Formula, Space group, Case, Method, Remark, Result
beta-MoSi2, P6222, interstitial C, DFT-HSE06, this charge state isn't settled, nearest-neighbor C-Si distance (charge state +2) 1.75 Å; nearest-neighbor C-Si distance (charge state 0) 1.73 Å; nearest-neighbor C-Si distance (charge state -2) 1.79 Å
beta-Si3N4, P63/m, "C on N's site, on the 2c site with 3 Si neighbours at a mean 1.73 Å", DFT-HSE06, -, "nearest-neighbor C-Si distance (charge state 0) 1.81 Å; off-center distance of the C dopant, charge state 0 0.00 Å"